Task: estimate the DFT (PBEsol) result for V2RuIrRh8 (C2/m) (strained +1.2% in shear between [100] and [010]).
Answer: mean density of states in a window of roughly ±0.4 eV centred on EF 0.924 states/eV per atom, E_strain 1.361 meV atom⁻¹ and shear stress σs 2.737 GPa

Task: estimate the OFR2 result for FeIr3 (Pm-3m) (uniaxial strain ∥ [110]: +2.25%).
Answer: mean density of states in a window of roughly ±0.4 eV centred on EF 1.032 states/eV per atom and maximum local spin moment 2.701 μ_B

Q: What does HSE06+D3(BJ) give for TiMo2TaS8 (P-6m2) (uniaxial strain ∥ [1-100]: +0.8%) (remark: doubtful: the run may have ended in a false, metastable or unconverged electronic or spin state)?
A: The mean density of states in a window of roughly ±0.4 eV centred on EF is 0.176 states/eV per atom.

Task: estimate the DFT (PBEsol) result for Hf4Pd7Ge6 (Im-3m) (at 2.5 GPa).
Answer: mean density of states in a window of roughly ±0.4 eV centred on EF 0.642 states/eV per atom

Task: estimate the DFT (r2SCAN) result for In8As3Sb5 (C222).
Answer: mean density of states in a window of roughly ±0.4 eV centred on EF 0.396 states/eV per atom

Q: What does MGGAC give for WVSTe3 (P3m1) (ferromagnetic order)?
A: The mean density of states in a window of roughly ±0.4 eV centred on EF is 0.212 states/eV per atom, the DOS spin polarization near EF is 22.76 % and the maximum local spin moment is 1.239 μ_B.

Task: estimate the DFT (r2SCAN) result for Ir5Al6 (Immm).
Answer: mean density of states in a window of roughly ±0.4 eV centred on EF 0.241 states/eV per atom

Task: estimate the BEEF-vdW result for FeIn2SnO6 (R-3) (ISPIN = 1).
Answer: mean density of states in a window of roughly ±0.4 eV centred on EF 0.668 states/eV per atom and E − EFM (reference started ferromagnetic) 858.2 meV per Fe atom

Task: estimate the DFT (r2SCAN) result for V8Ga4BC3 (R3m) (ε_biax = -0.8% in the (0001) plane).
Answer: mean density of states in a window of roughly ±0.4 eV centred on EF 0.491 states/eV per atom, E_strain 1.669 meV atom⁻¹ and direction-averaged in-plane stress σip (positive for tension) -2.940 GPa

Task: estimate the DFT-LDA result for Nb2ZrGeO8 (I-42m).
Answer: mean density of states in a window of roughly ±0.4 eV centred on EF 0.486 states/eV per atom

Q: What does DFT (r2SCAN) give for InAl3As4 (Pmmm)?
A: The mean density of states in a window of roughly ±0.4 eV centred on EF is 0.389 states/eV per atom.

Task: estimate the r²SCAN+rVV10 result for SrCaCuO2F2 (Cmcm) (on the lattice of SrPbCuO2F2).
Answer: mean density of states in a window of roughly ±0.4 eV centred on EF 0.106 states/eV per atom